Calculated properties

[PBE+D3(BJ)] AlBP₂ in Imm2, orthorhombic: N(E) within ~0.4 eV of E_F = 0.148 states/eV per atom